Simulation summary

Calculations on C4H6O2N2 in P2_1/c with r2SCAN+rVV10 shifted to the HSE06 gap yield a lowest photon energy with direct absorption coefficient α_dir ≥ 1 μm⁻¹ of 6.25 eV, a calculated absorption onset relative to the band gap of 0.39 eV, a lowest photon energy with direct absorption coefficient α_dir ≥ 10 μm⁻¹ of 6.32 eV, a direct absorption coefficient at 589 nm of 0.00 per μm and an ideal solar cell efficiency for a 0.5 μm thick absorber with direct absorption only of 0.0 %.
With r2SCAN+rVV10 shifted to the HSE06 gap, we obtain for C12H8MnN8 in P21 a lowest photon energy with direct absorption coefficient α_dir ≥ 1 μm⁻¹ of 3.25 eV, a calculated absorption onset relative to the band gap of 0.01 eV, a lowest photon energy with direct absorption coefficient α_dir ≥ 10 μm⁻¹ of 4.33 eV, a direct absorption coefficient at 589 nm of 0.00 per μm and an ideal solar cell efficiency for a 0.5 μm thick absorber with direct absorption only of 1.9 %.
With r2SCAN+rVV10 shifted to the HSE06 gap, we obtain for CsBeCl3 in C2/m a lowest photon energy with direct absorption coefficient α_dir ≥ 1 μm⁻¹ of 7.56 eV, a calculated absorption onset relative to the band gap of 0.20 eV, a lowest photon energy with direct absorption coefficient α_dir ≥ 10 μm⁻¹ of 7.84 eV, a direct absorption coefficient at 589 nm of 0.00 per μm and an ideal solar cell efficiency for a 0.5 μm thick absorber with direct absorption only of 0.0 %.
With r2SCAN shifted to the HSE06 gap, we obtain for Na4PbCl6 in Cmcm a lowest photon energy with direct absorption coefficient α_dir ≥ 1 μm⁻¹ of 5.38 eV, a calculated absorption onset relative to the band gap of 0.15 eV, a lowest photon energy with direct absorption coefficient α_dir ≥ 10 μm⁻¹ of 5.42 eV, a direct absorption coefficient at 589 nm of 0.00 per μm and an ideal solar cell efficiency for a 0.5 μm thick absorber with direct absorption only of 0.0 %.
With r2SCAN+U shifted to the HSE06 gap, we obtain for FeGeSbO6 in P-31c a lowest photon energy with direct absorption coefficient α_dir ≥ 1 μm⁻¹ of 3.60 eV, a calculated absorption onset relative to the band gap of 0.08 eV, a lowest photon energy with direct absorption coefficient α_dir ≥ 10 μm⁻¹ of 3.72 eV, a direct absorption coefficient at 589 nm of 0.00 per μm and an ideal solar cell efficiency for a 0.5 μm thick absorber with direct absorption only of 1.0 %.
Calculations on C5H6N2S in C2/c with r2SCAN+rVV10 shifted to the HSE06 gap yield a lowest photon energy with direct absorption coefficient α_dir ≥ 1 μm⁻¹ of 3.55 eV, a calculated absorption onset relative to the band gap of 0.01 eV, a lowest photon energy with direct absorption coefficient α_dir ≥ 10 μm⁻¹ of 3.59 eV, a direct absorption coefficient at 589 nm of 0.00 per μm and an ideal solar cell efficiency for a 0.5 μm thick absorber with direct absorption only of 1.1 %.
With r2SCAN+rVV10 shifted to the HSE06 gap, we obtain for C8H18N2NiP2S2 in P2_1/c a lowest photon energy with direct absorption coefficient α_dir ≥ 1 μm⁻¹ of 4.14 eV, a calculated absorption onset relative to the band gap of 0.10 eV, a lowest photon energy with direct absorption coefficient α_dir ≥ 10 μm⁻¹ of 4.77 eV, a direct absorption coefficient at 589 nm of 0.00 per μm and an ideal solar cell efficiency for a 0.5 μm thick absorber with direct absorption only of 0.0 %.
Calculations on La2I3Cl3 in P-6 with r2SCAN+rVV10 shifted to the HSE06 gap yield a lowest photon energy with direct absorption coefficient α_dir ≥ 1 μm⁻¹ of 3.91 eV, a calculated absorption onset relative to the band gap of 0.06 eV, a lowest photon energy with direct absorption coefficient α_dir ≥ 10 μm⁻¹ of 4.17 eV, a direct absorption coefficient at 589 nm of 0.00 per μm and an ideal solar cell efficiency for a 0.5 μm thick absorber with direct absorption only of 0.1 %.
Calculations on gadolinium hafnate in C2/m with r2SCAN shifted to the HSE06 gap yield a lowest photon energy with direct absorption coefficient α_dir ≥ 1 μm⁻¹ of 6.19 eV, a calculated absorption onset relative to the band gap of 0.46 eV, a lowest photon energy with direct absorption coefficient α_dir ≥ 10 μm⁻¹ of 6.51 eV, a direct absorption coefficient at 589 nm of 0.00 per μm and an ideal solar cell efficiency for a 0.5 μm thick absorber with direct absorption only of 0.0 %.
With r2SCAN+rVV10 shifted to the HSE06 gap, we obtain for CaLaO2I in P2_1/m a lowest photon energy with direct absorption coefficient α_dir ≥ 1 μm⁻¹ of 5.08 eV, a calculated absorption onset relative to the band gap of 0.03 eV, a lowest photon energy with direct absorption coefficient α_dir ≥ 10 μm⁻¹ of 5.56 eV, a direct absorption coefficient at 589 nm of 0.00 per μm and an ideal solar cell efficiency for a 0.5 μm thick absorber with direct absorption only of 0.0 %.
Calculations on NaBaClF2 in P4mm with r2SCAN shifted to the HSE06 gap yield a lowest photon energy with direct absorption coefficient α_dir ≥ 1 μm⁻¹ of 7.04 eV, a calculated absorption onset relative to the band gap of 0.02 eV, a lowest photon energy with direct absorption coefficient α_dir ≥ 10 μm⁻¹ of 7.75 eV, a direct absorption coefficient at 589 nm of 0.00 per μm and an ideal solar cell efficiency for a 0.5 μm thick absorber with direct absorption only of 0.0 %.
Calculations on MnRe2O8 in C2/m with r2SCAN+U+rVV10 shifted to the HSE06 gap yield a lowest photon energy with direct absorption coefficient α_dir ≥ 1 μm⁻¹ of 3.86 eV, a calculated absorption onset relative to the band gap of 0.15 eV, a lowest photon energy with direct absorption coefficient α_dir ≥ 10 μm⁻¹ of 4.07 eV, a direct absorption coefficient at 589 nm of 0.00 per μm and an ideal solar cell efficiency for a 0.5 μm thick absorber with direct absorption only of 0.2 %.